Calculated properties

BiGe2SbTe5 (space group P3m1) was studied in HSE03, where its calculated smallest direct gap equals 0.728 eV. B2 NiMn (space group Pm-3m) (+1% biaxial strain in the (001) plane) was studied in MEAM (force field), where its lowest optical phonon at the zone centre (negative if imaginary) equals 303.5 cm⁻¹. the tantalum iron carbide Ta2FeC2 (space group P4/mbm, no. 127) was studied in DFT (PBE), where its magnetic moment equals 0.35 μB/atom. Within MACE-MPA-0 (machine-learned potential), the barium lead titanium oxide BaPbTiO4 (space group I4mm, no. 107) is found to have a formation energy of -2.59 eV/atom.